Compound & Space group & System & Functional & Remark & Result \\
\hline
gaseous Ir(CO)(PMe3) & - & name: carbonyl(trimethylphosphine)iridium & binary-encounter-Bethe (BEB) theory on G0W0 levels//ωB97X-D3(BJ) & not checked against measurements & total electron-impact ionization cross section at 50 eV 24.4 Å²; total electron-impact ionization cross section at 70 eV 25.3 Å²; total electron-impact ionization cross section at 100 eV 24.3 Å²; total electron-impact ionization cross section at 200 eV 19.1 Å²; total electron-impact ionization cross section at 500 eV 11.1 Å²; total electron-impact ionization cross section at 1000 eV 6.72 Å² \\
ZnSnO3 in the amorphous state & - & reaction Zn-O + NH3 → Zn-NH2 + H-O of one molecule with one Zn-O bond, first-order saddle point, one 1.91 Å bond chosen as representative, attacked Zn (4 O), leaving O (2 Zn, 1 Sn, at 103° and 117° to the bond) & r²SCAN+rVV10 & a learned potential made the glass; other bonds change too & imaginary wavenumber with the rest of the glass held still 472 cm-1; distance from the attacked Zn to the leaving O 3.60 Å; distance from the attacked Zn to the molecule's N 2.00 Å; distance from the molecule's N to the transferred H 1.20 Å; distance from the leaving O to the transferred H 1.26 Å \\
F substituting for O at the (100) twin boundary in monoclinic HfO2 & - & substituting on the most compressed O site, charge +1, one solute atom per 1.10 nm² & r2SCAN & not checked against measurements; no finite-size charge correction & segregation energy from a substitutional site in bulk HfO2 (negative if bound) 0.49 eV \\
CoSi2 & Fm-3m & cleavage through a sheet of N on Si sites in the (111) plane, fluorite-type structure, 2.05 N per nm² or 1 per 4 primitive cells of the plane, neutral cell, cut between atomic planes 1.53 Å apart, with Si outermost on both sides & r2SCAN & not checked against measurements; r2SCAN probably overstates the clean faces' magnetism & change in the rigid work of separation per N atom (from the pure crystal's) -0.05 eV; peak traction (in rigid separation) 31.4 GPa; relative change in the peak traction (from the pure crystal's) 2.1 % \\
gas-phase dissociative ionization e⁻ + S(NHMe)(NEtMe) → S(NHMe) + NEtMe⁺ (rearranged) + 2 e⁻ & - & - & r²SCAN-D4//ωB97X-D3(BJ) & not checked against measurements & thermochemical threshold energy at 0 K 7.19 eV \\
wurtzite Zn0.67Mg0.33O:Sc with 12.5% cation-site substitution and 6.25% of cation sites vacant for charge compensation & - & fully relaxed Zn23Mg16Sc6O48 supercell, one special quasi-random structure & LDA & not checked against measurements & static permittivity perpendicular to c (at fixed strain) 7.86; static permittivity along c (at fixed strain) 12.64 \\
zinc-blende GaAs & F-43m & interstitial N, charge -1, Cs symmetry, atom: the defect's N, with 1 As and 2 Ga as neighbours & r2SCAN & - & on-site force constant (stiffest axis, with all other atoms held) 30.7 eV/Å²; on-site force constant (middle axis, with all other atoms held) 17.8 eV/Å²; on-site force constant (softest axis, with all other atoms held) 1.00 eV/Å² \\
reaction of Co(acac)2 with SiH2Cl2 in the gas phase to give Co(acac)Cl and SiH2ClOC(CH3)(CHC(CH3)(O)) & - & acac: acetylacetonate & transition-state theory with Eckart tunneling on PW6B95-D3(BJ)//ωB97X-D3(BJ) & not checked against measurements & log10 of the rate constant in cm³ molecule⁻¹ s⁻¹ (100 °C, high-pressure limit) -18.7; log10 of the rate constant in cm³ molecule⁻¹ s⁻¹ (200 °C, high-pressure limit) -18.0; log10 of the rate constant in cm³ molecule⁻¹ s⁻¹ (300 °C, high-pressure limit) -17.5; log10 of the rate constant in cm³ molecule⁻¹ s⁻¹ (400 °C, high-pressure limit) -17.2 \\
gallium nitride & - & Fe_{Ga}–Cd_{Ga} pair, charge 0, spin 2, about C1 symmetry, nucleus: Ga with 4 N at 1.93 to 1.98 Å, 3.18 Å from the atom with the most spin & HSE06 & the isotropic part lacks core polarization & principal ⁶⁹Ga hyperfine value (smallest in size) 10.8 MHz; principal ⁶⁹Ga hyperfine value (middle in size) 11.3 MHz; principal ⁶⁹Ga hyperfine value (largest in size) 15.4 MHz \\
tungsten & Pm-3n, No. 223 & P hopping between interstitial positions, highest saddle point along the three-dimensional migration path, P with 5 W in its first coordination shell & r2SCAN & - & Bader charge of P -0.98 e; Bader volume of P 13.2 Å³ \\
amorphous In-Ga-Zn oxide (In:Ga:Zn = 10:1:1) & - & O atom (neighbours Zn at 1.86 Å (which has 4 O), In at 2.08 Å (6 O), In at 2.14 Å (4 O); 2.7 Å from the defect) at an O vacancy (charge 0; the missing O was bonded to 2 In, 1 Ga and 1 Zn; nearest metals In at 1.4 Å, Ga at 1.7 Å, In at 2.5 Å, Zn at 2.6 Å and In at 3.5 Å) & LAK with a full core hole on r²SCAN geometries & such values missed their lab check; a learned potential made the glass & shift of the onset of the O K-edge absorption (relative to the same atom without the defect) -0.24 eV; shift of the centroid of the O K-edge absorption (relative to the same atom without the defect) 0.34 eV \\
CH3CH(CH3)OH adsorbed on Ir(111) precovered with 1.9 (Cp) per nm² & - & 1.61 nm² cell & r²SCAN+rVV10//rev-vdW-DF2 & the same calculation in rev-vdW-DF2 missed its lab check on clean surfaces; the layer has a lower arrangement that the search missed; the clean surface's cell may differ in width; it binds differently on the clean surface & change in adsorption energy from the clean surface (positive if weaker) 0.21 eV \\
silicon & - & Sb_{Si}–C_{Si} pair, spin-polarized, total moment 0 μB at charge state +1 and 1 μB at charge state 0 & DD-r²SCAN & the pair isn't bound at some charges & transition level above valence band (+1/0) 0.90 eV; transition level below conduction band (+1/0) 0.25 eV \\
gaseous CuBr & - & - & ωB97X-D3(BJ) & - & dipole moment 5.46 D \\
gaseous Sb(NMe2)2 & - & name: bis(dimethylamido)antimony & binary-encounter-Bethe (BEB) theory on G0W0 levels//ωB97X-D3(BJ) & not checked against measurements & electron energy at the peak of the ionization cross section 68 eV \\
β-PbF2(111) slab & - & reaction Pb(HCOO)* + F* → Pb vacancy + PbF(HCOO)(g) at a top Pb atom (originally bonded to 7 F), cell area 1.35 nm² & ωB97M-V//r²SCAN+rVV10 & not checked against measurements; may include a rearrangement of the surface; the vacancy's form may be peculiar to r2SCAN+rVV10 & desorption energy of the etch product 2.70 eV \\
rupture of the Ti–N linkage of Ti(OH)3-NHTi(OH)3, a molecular model of the oxidised titanium nitride surface, by the F⁻ anion in aqueous medium & - & with 3 extra explicit water molecules and 1 M etchant, route where the new group first attaches to the metal & ωB97M-V/C-PCM//B3LYP-D4 & this method missed its lab check; the change with temperature is unreliable; the metal has fewer neighbors than in many solids, so may react far more easily than its film; the metal may hold too few waters; ωB97M-V's barriers on metals are below measured ones; forms with a further bridge, which can be much lower, were left out & log10 of the Eyring rate per bond in s⁻¹ (80 °C, 1 mol/L of etchant) 9.4 \\
amorphous oxide with a metal composition of In:Ga:Zn = 5:1:6 & - & O atom (bonded to 3 In; 3.56 Å from the defect) at interstitial H (charge -1; as H on metal; nearest metals Zn at 1.6 Å, In at 2.0 Å, In at 3.3 Å, In at 3.3 Å and Zn at 3.4 Å) & HSE06 on r²SCAN geometries & such values missed their lab check; a learned potential made the glass; usually not the lowest form at this charge & quadrupole coupling C_Q of ¹⁷O 5.17 MHz \\
gaseous C7F8 & - & name: octafluorotoluene & G0W0@ωB97X-D3(BJ)//ωB97X-D3(BJ) & - & binding energy of occupied level 7 (counted from the highest, with levels of like energy grouped) 16.5 eV; binding energy of occupied level 8 (counted from the highest, with levels of like energy grouped) 17.1 eV; binding energy of occupied level 9 (counted from the highest, with levels of like energy grouped) 17.7 eV; binding energy of occupied level 10 (counted from the highest, with levels of like energy grouped) 18.4 eV; binding energy of occupied level 11 (counted from the highest, with levels of like energy grouped) 18.4 eV; binding energy of occupied level 12 (counted from the highest, with levels of like energy grouped) 19.0 eV \\
aqueous-phase [WO2(C9H6NO)(OH)2]− & - & distorted octahedral, singlet, ligand bound by 1 phenolic O and 1 ring N; ligand, in any protonation state: 8-hydroxyquinolinate & ωB97M-V/SMD//B3LYP-D4 with no outer waters & - & Wiberg bond order from W to the ligand's phenolic O 0.42; Wiberg bond order from W to the ligand's ring N 0.23; lowest Wiberg bond order from W to oxo 1.55; highest Wiberg bond order from W to oxo 1.59; Wiberg bond order from W to hydroxide 0.69 \\
tetragonal STO & - & Co_{Ti} defect, charge 0, spin 1/2, about C1 symmetry, nucleus: Co with 6 O at 1.82 to 1.95 Å, part of the defect and with the most spin & r²SCAN on HSE06 geometries & some of the distortion may be the host's own & net spin on the atom (in its Voronoi cell) 0.833 electrons \\
AlAs (F-43m) with S on 3.12% of the As sites (6.8×10²⁰ cm⁻³) & - & periodic array of neutral dopants, at the undoped r2SCAN lattice, no spin-orbit coupling & TASK on r²SCAN geometries & not checked against measurements & shift of the valence band edge on doping (aligned at the host's cores) -0.058 eV; spectral weight kept by the valence band edge 97 %; share of the valence band edge on S 0.7 %; shift of the conduction band edge on doping (aligned at the host's cores) -0.085 eV; spectral weight kept by the conduction band edge 98 %; share of the conduction band edge on S 3.0 % \\
isolated Ti adatom on Ru(0001) under 1.5% biaxial tensile strain & - & - & r²SCAN+rVV10 & this method missed its lab check on metal adatoms & adsorption energy from the free atom (negative if bound) -5.954 eV \\
substrate-free TiO2 film (tetragonal rutile, P42/mnm) with (110) orientation and 6 layers of cations & - & 2×1 cell, bare, 2 N on O sites and 1 O vacancy per 38 Å² cell, dopants in the second cation layer & one-shot HSE06 on r²SCAN+rVV10 orbitals and geometries & not checked against measurements & solution energy (taking up NH3 and giving off H2O) 2.652 eV per N \\
vacant Si site on the (103) surface of C11b-phase MoSi2 with mixed Mo/Si termination & - & bulk-terminated surface & r2SCAN & this method missed its lab check on pure metals' adatoms; may include the magnetism of the slab's underside; uses lower magnetic states in which it wasn't relaxed; this ideal face wouldn't be stable in equilibrium & migration barrier (along [010]) 0.98 eV; migration barrier (across [010]) 1.86 eV \\
thermal ALD of copper on a Cu(111) surface from Cu(hfac)2 (hfac = hexafluoroacetylacetonate) followed by H2 & - & doses: 10 Pa for 2 s then 100 Pa for 10 s, with 5 s purges, hfac: hexafluoroacetylacetonate & a mean-field microkinetic model on rev-vdW-DF2 (worse than guessing on published processes) & this model missed its lab check; the precursor already loosens a ligand as it lands; the model has no sink for the precursor's carbon, so any that stays limits growth; self-limited growth, with solid C favoured & net Cu growth per cycle (300 °C) 1.2 atoms/nm² \\
amorphous Ga-Zn oxide (Ga:Zn = 5:1) & - & O atom (bonded to 1 Ga and 2 Zn; to 2 Ga and 1 Zn without the defect; 3.86 Å from the defect) at an O vacancy holding one H (charge +1; as H on metal; the missing O was bonded to 2 Ga and 1 Zn; nearest metals Ga at 2.0 Å, Ga at 2.0 Å, Zn at 2.6 Å, Ga at 3.1 Å and Ga at 3.3 Å) & r2SCAN & not checked against measurements; a learned potential made the glass; without the cell's charged background, about 0.2 eV higher per unit of positive charge; with the core hole its sign may differ & initial-state O 1s binding-energy shift (relative to its element's mean in the defect-free film) -0.26 eV; initial-state O 1s binding-energy shift (relative to the same atom without the defect) -0.31 eV \\
interstitial Sb in phosphosilicate glass, one P to every eight Si & - & defect charge 0, ensemble average over cells & HSE06 on r²SCAN geometries & not checked against measurements; the glass is a bond-switching model; a lower path may be missing & barrier to migrate 10 Å from its lowest site 2.04 eV \\
gaseous MoCl4(PMe3) & - & name: tetrachloro(trimethylphosphine)molybdenum & binary-encounter-Bethe (BEB) theory on G0W0 levels//ωB97X-D3(BJ) & not checked against measurements & electron-impact ionization rate coefficient (Maxwellian electrons, kT = 2 eV) 9.1e-16 m³/s; electron-impact ionization rate coefficient (Maxwellian electrons, kT = 3 eV) 7.3e-15 m³/s; electron-impact ionization rate coefficient (Maxwellian electrons, kT = 5 eV) 4.7e-14 m³/s; electron-impact ionization rate coefficient (Maxwellian electrons, kT = 10 eV) 2.4e-13 m³/s \\
IrAl3 & P63/mmc, No. 194 & structure type Na3As, tensile axis ∥ [0001], other σ_ij = 0 & r2SCAN & - & stiffness of the softest long-wavelength acoustic wave (at 12.5% tensile strain) 25.4 GPa \\
HZO & Pc, No. 7 & H_{i}–Sc_{Hf} pair, polar orthorhombic phase, Hf and Zr in alternate (001) planes, charge +1, spin 1/2, about C1 symmetry, nucleus: O with 2 Hf at 2.02 to 2.23 Å and 1 Zr at 2.17 Å, 2.57 Å from the atom with the most spin & r²SCAN on HSE06 geometries & in a test radical the isotropic part was over 25% off the all-electron value & isotropic ¹⁷O hyperfine coupling a -21.0 MHz; axial ¹⁷O hyperfine coupling b (A∥ = a + 2b) -19.7 MHz \\
aqueous Si(SiH3)3-H + HF2⁻ reaction (Si-H cleavage, Si cluster model) & - & 4 additional explicit H₂O, etchant at 1 mol L⁻¹, associative reaction path & PBE0-D3(BJ)/SMD//B3LYP-D4 & this method missed its lab check & Gibbs energy barrier at 25 °C (largest rise from the reactants or any minimum reached first) 88.7 kJ/mol; log10 of the Eyring rate per bond in s⁻¹ (25 °C, 1 mol/L of etchant) -2.8 \\